Relaxed structures from a DFT study of these cases:
- solid Ba(diglyme)2(C2H12B2N)2 (C2H12B2N has SMILES [BH3-][N+]([BH3-])(C)C); molecular crystal
- gaseous Ba(diglyme)2(C2H12B2N)2 (C2H12B2N has SMILES [BH3-][N+]([BH3-])(C)C)

They can include metastable forms, forms that only their symmetry keeps from distorting, and reference structures, such as a clean host or a free molecule. Many lattices were held, and may come from another functional.

The crystal (BaB4C16H52N2O6), relaxed in rev-vdW-DF2 with the lattice free:
{"group": "P2_1/c", "cell": {"a": 8.992, "b": 16.977, "c": 18.155, "beta": 90.1}, "sites": [["B", "4e", 0.1561, 0.6098, 0.1497], ["B", "4e", 0.1672, 0.6433, 0.0081], ["B", "4e", 0.3123, 0.0977, 0.9159], ["B", "4e", 0.4513, 0.6108, 0.6679], ["Ba", "4e", 0.2978, 0.5075, 0.2676], ["C", "4e", 0.0436, 0.5926, 0.4093], ["C", "4e", 0.0504, 0.5356, 0.6089], ["C", "4e", 0.0673, 0.7402, 0.102], ["C", "4e", 0.0753, 0.1596, 0.703], ["C", "4e", 0.0754, 0.1245, 0.4252], ["C", "4e", 0.0916, 0.5501, 0.7983], ["C", "4e", 0.1043, 0.6637, 0.3706], ["C", "4e", 0.1668, 0.1537, 0.6335], ["C", "4e", 0.3193, 0.1149, 0.2166], ["C", "4e", 0.3258, 0.7168, 0.3181], ["C", "4e", 0.4026, 0.1054, 0.593], ["C", "4e", 0.4328, 0.6169, 0.5296], ["C", "4e", 0.4514, 0.2247, 0.9057], ["C", "4e", 0.4522, 0.5747, 0.8765], ["C", "4e", 0.4595, 0.0645, 0.3954], ["C", "4e", 0.4916, 0.7038, 0.319], ["H", "4e", 0.0022, 0.7484, 0.1529], ["H", "4e", 0.0117, 0.728, 0.5567], ["H", "4e", 0.0165, 0.0593, 0.9369], ["H", "4e", 0.0292, 0.6918, 0.8072], ["H", "4e", 0.037, 0.6764, 0.3208], ["H", "4e", 0.0642, 0.581, 0.6511], ["H", "4e", 0.0653, 0.1075, 0.0657], ["H", "4e", 0.0707, 0.0622, 0.4419], ["H", "4e", 0.079, 0.6163, 0.206], ["H", "4e", 0.0922, 0.0123, 0.2826], ["H", "4e", 0.0949, 0.5552, 0.8589], ["H", "4e", 0.0971, 0.6776, 0.9593], ["H", "4e", 0.1015, 0.715, 0.4081], ["H", "4e", 0.1102, 0.1165, 0.592], ["H", "4e", 0.1202, 0.5739, 0.4539], ["H", "4e", 0.1338, 0.1588, 0.4679], ["H", "4e", 0.1365, 0.1297, 0.3727], ["H", "4e", 0.1394, 0.1906, 0.7462], ["H", "4e", 0.1606, 0.5163, 0.5888], ["H", "4e", 0.1672, 0.5395, 0.1334], ["H", "4e", 0.1724, 0.5722, 0.995], ["H", "4e", 0.1794, 0.7358, 0.6104], ["H", "4e", 0.1847, 0.2129, 0.609], ["H", "4e", 0.1882, 0.5806, 0.7738], ["H", "4e", 0.2349, 0.1179, 0.863], ["H", "4e", 0.2551, 0.1621, 0.2444], ["H", "4e", 0.2553, 0.1206, 0.9737], ["H", "4e", 0.2794, 0.6379, 0.1617], ["H", "4e", 0.2805, 0.1094, 0.1589], ["H", "4e", 0.2848, 0.7265, 0.2613], ["H", "4e", 0.2919, 0.6718, 0.0145], ["H", "4e", 0.2995, 0.731, 0.8521], ["H", "4e", 0.3034, 0.0588, 0.2452], ["H", "4e", 0.325, 0.6476, 0.5337], ["H", "4e", 0.3288, 0.0256, 0.9175], ["H", "4e", 0.3305, 0.6438, 0.6747], ["H", "4e", 0.3498, 0.0627, 0.5549], ["H", "4e", 0.3538, 0.0596, 0.426], ["H", "4e", 0.3669, 0.5724, 0.9201], ["H", "4e", 0.3802, 0.2403, 0.8585], ["H", "4e", 0.3964, 0.2442, 0.9569], ["H", "4e", 0.4138, 0.614, 0.8321], ["H", "4e", 0.4143, 0.5529, 0.5295], ["H", "4e", 0.423, 0.161, 0.5625], ["H", "4e", 0.4338, 0.5388, 0.6654], ["H", "4e", 0.4403, 0.7456, 0.0996], ["H", "4e", 0.4455, 0.5644, 0.066], ["H", "4e", 0.4525, 0.2457, 0.708], ["H", "4e", 0.4623, 0.1196, 0.3639], ["H", "4e", 0.4661, 0.1297, 0.7811], ["H", "4e", 0.4675, 0.1993, 0.1234], ["H", "4e", 0.4876, 0.6336, 0.4777], ["N", "4e", 0.078, 0.655, 0.084], ["N", "4e", 0.4711, 0.138, 0.9068], ["O", "4e", 0.0256, 0.5297, 0.3574], ["O", "4e", 0.0437, 0.0827, 0.7313], ["O", "4e", 0.2556, 0.6484, 0.3494], ["O", "4e", 0.3061, 0.1195, 0.6543], ["O", "4e", 0.4695, 0.0016, 0.3427], ["O", "4e", 0.4751, 0.1319, 0.219]]}

A free molecule (4 B, 1 Ba, 16 C, 52 H, 2 N and 6 O atoms), relaxed in rev-vdW-DF2:
81
pbc="F F F"
H 3.172 -3.585 0.015
H 1.4 -4.301 0.721
H 3.14 -4.789 1.645
H -1.196 3.054 3.69
H -2.122 2.086 2.477
H -1.561 3.734 2.055
H 1.401 1.722 -3.971
H 0.862 0.028 -3.738
H 2.593 0.371 -4.122
H 2.174 -1.816 -2.061
H 1.43 -3.012 -3.188
H 1.342 -3.24 -1.392
H -2.104 -0.514 4.115
H -0.487 -0.012 3.485
H -1.015 -1.71 3.312
H 1.153 3.435 3.231
H 0.762 4.028 1.58
H 2.693 2.725 -2.206
H 3.92 1.423 -2.392
H -0.852 -3.3 -3.111
H -1.796 -1.794 -2.84
H -3.646 -0.445 1
H -3.64 -1.342 2.557
H 3.088 3.129 1.783
H 2.424 1.507 2.211
H 3.482 0.687 -0.026
H 4.063 2.39 -0.149
H -2.436 -3.711 -1.301
H -0.801 -3.6 -0.549
H -1.886 -2.923 1.518
H -3.503 -2.966 0.733
H 3.688 -1.267 2.978
H 4.242 -1.819 1.358
H 4.349 -2.931 2.753
H 2.354 -3.84 3.716
H 0.761 -3.471 2.999
H 1.638 -2.194 3.915
H -4.872 2.644 -2.113
H -4.182 0.995 -2.25
H -4.159 2.085 -3.673
H -2.684 4.004 -3.688
H -1.627 4.321 -2.276
H -3.397 4.564 -2.128
H 2.097 -1.123 0.259
H 1.451 -0.524 2.066
H -1.68 1.743 -4.047
H -3.507 3.177 -0.051
H 0.424 -1.918 1.047
H -0.521 2.098 -2.433
H -1.766 0.491 -2.476
H -1.519 2.884 -0.247
H -2.795 1.303 -0.214
O -0.116 2.217 2.109
O 1.946 0.783 -2.179
O 0.136 -1.7 -2.202
O -1.909 -0.282 2.05
O 2.031 2.161 0.267
O -2.025 -1.923 -0.306
B 2.538 -3.932 1.004
C -1.318 2.817 2.617
C 1.692 0.728 -3.592
C 1.335 -2.505 -2.21
C -1.354 -0.661 3.316
C 0.984 3.124 2.18
C 2.985 1.71 -1.869
C -1.051 -2.477 -2.4
C -3.039 -1.078 1.667
C 2.225 2.446 1.66
C 3.227 1.703 -0.382
C -1.58 -3.036 -1.098
C -2.616 -2.331 0.931
C 3.754 -2.128 2.291
C 1.75 -3.056 3.235
C -4.077 2.039 -2.575
C -2.61 3.948 -2.591
N 2.399 -2.635 1.971
N -2.748 2.539 -2.148
B 1.553 -1.493 1.298
B -1.603 1.663 -2.829
B -2.64 2.478 -0.559
Ba -0.216 0.401 -0.237

A free molecule (4 B, 1 Ba, 16 C, 52 H, 2 N and 6 O atoms), relaxed in rev-vdW-DF2:
81
pbc="F F F"
H -0.38 -2.312 1.557
H 0.376 -0.761 2.62
H -0.203 -2.445 3.563
H -2.606 -2.037 -1.904
H -4.035 -1.039 -1.506
H -3.97 -2.764 -0.965
H -0.098 4.223 1.228
H 1.454 3.382 0.958
H 1.074 4.055 2.595
H 2.906 1.531 1.987
H 4.115 2.452 1.017
H 4.097 0.643 0.995
H 0.722 -3.94 -1.208
H -0.822 -4.182 -2.116
H -0.841 -3.561 -0.421
H -4.324 -1.906 1.281
H -4.25 -0.215 0.669
H -1.812 3.095 2.293
H -0.794 3.033 3.776
H 4.116 2.032 -1.291
H 2.46 2.139 -1.98
H -0.025 -1.169 -3.566
H 0.43 -2.906 -3.655
H -3.682 -0.42 3.086
H -2.271 -1.463 2.683
H -0.923 0.51 3.724
H -2.513 1.333 3.917
H 3.82 0.147 -2.785
H 3.741 -0.526 -1.115
H 2.405 -2.37 -2.098
H 2.469 -1.558 -3.705
H 2.759 -4.416 2.129
H 1.099 -4.343 1.457
H 1.33 -4.43 3.231
H 2.175 -2.508 4.428
H 2.639 -1.034 3.52
H 3.631 -2.519 3.362
H -0.91 3.949 -3.928
H -1.901 2.614 -4.631
H -0.272 2.274 -3.963
H -2.732 4.502 -2.428
H -3.416 3.233 -1.363
H -3.719 3.163 -3.128
H 2.317 -0.749 1.065
H 1.697 -2.373 0.059
H -0.443 4.2 -1.453
H -2.963 0.775 -3.255
H 3.548 -2.327 0.866
H -1.229 2.742 -0.29
H 0.302 2.335 -1.555
H -2.605 0.891 -1.266
H -1.113 0.416 -2.554
O -2.7 -1.455 0.054
O 0.09 2.299 2.035
O 2.517 1.599 -0.016
O -0.273 -2.191 -1.82
O -2.148 0.522 2.033
O 1.912 -0.344 -2.104
B 0.289 -1.986 2.537
C -3.376 -1.849 -1.149
C 0.663 3.571 1.69
C 3.475 1.551 1.048
C -0.298 -3.553 -1.374
C -3.643 -1.061 1.051
C -1.07 2.488 2.85
C 3.118 1.555 -1.317
C 0.472 -1.995 -3.031
C -2.925 -0.655 2.311
C -1.666 1.158 3.225
C 3.237 0.14 -1.842
C 1.912 -1.624 -2.749
C 1.74 -4.028 2.291
C 2.608 -2.131 3.487
C -1.178 2.884 -3.844
C -2.985 3.433 -2.353
N 1.766 -2.548 2.341
N -1.761 2.612 -2.51
B 2.379 -1.968 0.988
B -0.714 3.007 -1.375
B -2.144 1.07 -2.391
Ba -0.127 0.099 -0.002
